DFT results

Crystal, System, Functional, Remark, Enthalpy change from the free reactants at 298 K [kJ/mol]
reactant complex of the gas-phase ligand exchange Ru(MeCp)2 + AlH3 → RuH(MeCp) + AlH2(MeCp), singlet state, PBE0-D3(BJ)//ωB97X-D3(BJ), not checked against measurements, -45.0
an intermediate of the gas-phase ligand exchange WO2Cl2 + BH3 → WH(O)2Cl + BH2Cl, "singlet, whose only reacting bonds are the old W-Cl and the new W-H, off the path", PW6B95-D3(BJ)//ωB97X-D3(BJ), not checked against measurements, -100.5
the product complex of the gas-phase protolysis NiCp2 + HI → NiCpI + CpH, triplet, ωB97M-V//ωB97X-D3(BJ), not checked against measurements, -45.3
the reactant complex of the gas-phase insertion SiH3N(CH3)2 + SiH2 → CH3N(CH3)SiH2SiH3, singlet, PW6B95-D3(BJ)//ωB97X-D3(BJ), not checked against measurements, -127.2
product complex of the gas-phase silylation Ti(N(CH3)2)2Cl2 + SiH4 → Ti(N(CH3)2)(SiH3)Cl2 + HN(CH3)2, singlet state, PBE0-D3(BJ)//ωB97X-D3(BJ), not checked against measurements, 29.4
gas-phase encounter complex of MoOF4 and SiH(OSiH3)3 leading to MoH(O)F3 and SiF(OSiH3)3, singlet; second reactant: a molecular model of a hydride; surface modeled: silica, ωB97M-V//ωB97X-D3(BJ), not checked against measurements, -59.4
product adduct in the gas-phase ligand-exchange reaction of SiHCl3 with Al(C2H5)3 to give SiCl3CH2CH3 and AlH(C2H5)2, singlet state, r²SCAN-D4//ωB97X-D3(BJ), not checked against measurements, -55.8
"reactant-side complex (gas-phase ligand exchange, WCl5 + SiH2I2 → WCl4I + SiH2ClI)", doublet state, r²SCAN-D4//ωB97X-D3(BJ), not checked against measurements; strong spin-orbit coupling is left out, -9.6
the reactant complex of the gas-phase ligand exchange CuCl + SiH3N(CH3)2 → Cu(N(CH3)2) + SiH3Cl, singlet, PBE0-D3(BJ)//ωB97X-D3(BJ), not checked against measurements, -155.2
"reactant-side complex (gas-phase ligand exchange, HfF4 + AlH(CH3)2 → HfHF3 + Al(CH3)2F)", singlet state, PBE0-D3(BJ)//ωB97X-D3(BJ), not checked against measurements, -86.7
intermediate of the gas-phase reaction Hf(N(CH3)2)4 + cyclo[NHSiH2NHSiH2] → Hf(NHSiH2NHSiH2N(CH3)2)(N(CH3)2)3, "singlet, with both the old and the new bonds; second reactant: a molecular model of a silazane ring of two Si; surface modeled: silicon nitride", ωB97M-V//ωB97X-D3(BJ), not checked against measurements; a structure keeps a stray imaginary mode, -80.4
product complex of the gas-phase silylation Ni(acac)2 + SiH4 → Ni(SiH3)(acac) + Hacac, "triplet; Hacac: acetylacetone (enol), acac: acetylacetonate", r²SCAN-D4//ωB97X-D3(BJ), not checked against measurements; a ground state's spin is unsure, 74.0
reactant complex of the gas-phase reaction Mo(cyclo[CH2CHCHCHCHCHCH])(CO)2 + C6H5OH → MoH(cyclo[CH2CHCHCHCHCHCH])(OC6H5)(CO)2, "singlet; second reactant: a molecular model of a phenolic hydroxyl; surface modeled: an oxidised carbon mask, or a resist", PBE0-D3(BJ)//ωB97X-D3(BJ), not checked against measurements, -81.8
reactant-side complex on the gas-phase abstraction pathway from Ga(CH3)3 + H to Ga(CH2)(CH3)2 + H2, doublet state, r²SCAN-D4//ωB97X-D3(BJ), not checked against measurements, -56.3
the reactant complex of the gas-phase insertion Pt(CH3)2(cod) + SiCl2 → Pt(SiCl2CH3)(CH3)(cod), "singlet; cod: 1,5-cyclooctadiene", PBE0-D3(BJ)//ωB97X-D3(BJ), not checked against measurements, -68.5
product complex of the gas-phase ligand exchange Rh(C2H4)2(acac) + Al(CH3)3 → Rh(C2H4)2(CH3) + Al(acac)(CH3)2, singlet; acac: acetylacetonate, PW6B95-D3(BJ)//ωB97X-D3(BJ), not checked against measurements, -145.4
intermediate of the gas-phase ligand exchange Pt(MeCp)(CH3)3 + AlH(CH3)2 → PtH(MeCp)(CH3)2 + Al(CH3)3, "singlet spin state, old bonds retained alongside the new", ωB97M-V//ωB97X-D3(BJ), not checked against measurements, -23.6
the reactant complex of the gas-phase abstraction ZrF4 + H → ZrF3 + HF, doublet, ωB97M-V//ωB97X-D3(BJ), not checked against measurements, 0.9
the product complex of the gas-phase protolysis MoCp(CO)2(NO) + N2H4 → Mo(NH2NH)(CO)2(NO) + CpH, singlet, PW6B95-D3(BJ)//ωB97X-D3(BJ), not checked against measurements, 89.0
pre-reaction complex for the gas-phase abstraction reaction AlF3 + SiCl3 → AlF2 + SiCl3F, doublet state, PBE0-D3(BJ)//ωB97X-D3(BJ), not checked against measurements, -52.1
the reactant complex of the gas-phase abstraction Ru(C2H5)Cp(CO)2 + H → Ru(CH3CH)Cp(CO)2 + H2, doublet, ωB97M-V//ωB97X-D3(BJ), not checked against measurements, 0.7
encounter complex of RhCl(PF3)2 and H2O en route to the oxidative-addition product RhH(OH)Cl(PF3)2 in the gas phase, singlet state, PW6B95-D3(BJ)//ωB97X-D3(BJ), not checked against measurements, -96.6
"reactant-side complex (gas-phase ligand exchange, Rh(CH2CHCH2)3 + AlCl3 → Rh(CH2CHCH2)2Cl + Al(CH2CHCH2)Cl2)", singlet state, PW6B95-D3(BJ)//ωB97X-D3(BJ), not checked against measurements, -77.4
reactant complex of the gas-phase abstraction Ni(EtCp)2 + H → Ni(cyclo[C(CHCH3)CHCHCHCH])(EtCp) + H2, doublet state, ωB97M-V//ωB97X-D3(BJ), not checked against measurements, -68.7